Simulation summary

* C$_{24}$H$_{22}$N$_4$O$_6$ (P$\bar{1}$, No. 2): r2SCAN+rVV10 B$_0$ 17 GPa
* Cu$_2$NiAsS$_4$ (I$\bar{4}$2m, No. 121): r2SCAN shear modulus G 28.6 GPa, elastic modulus 76.4 GPa, Poisson coefficient 0.34, density 4.49 g/cc, B 77.7 GPa, universal anisotropy index A^U 0.27
* Li$_4$RhIn (P2$_1$/m, No. 11): r2SCAN width of the photon-energy range with hyperbolic dispersion 0.00 eV, average interband ε₂ between 800 and 2500 nm 31
* PrTeI (Pmmn, No. 59): r2SCAN+rVV10 m$_h$* (∥ a) 0.11 mₑ, b-axis hole mass m$_h$,b 0.30 mₑ
* Cs$_3$LaSb$_2$O$_6$ (P$\bar{3}$m1, No. 164): r2SCAN DOS effective mass m$_d$* of the conduction band 5.9 mₑ, conduction band effective density of states N$_c$ at 300 K 3.6e+20 cm⁻³, CB1–CB2 separation 0.00 eV, hole effective mass m$_p$* 1.8 mₑ, valence-band density-of-states effective mass 3.4 mₑ, effective density of states for holes at T = 300 K 1.5e+20 cm⁻³
* Sr2CaSnH2 (Cmcm): r2SCAN+rVV10 valence-band separation E$_{v1}$ − E$_{v2}$ 0.07 eV
* Cs2RbMgI5 (Immm): r2SCAN+rVV10 calculated electronic band gap 3.62 eV
* Ag$_2$InBi$_2$ (P2$_1$/m, No. 11): r2SCAN+rVV10 formation energy from the elements 0.07 eV/atom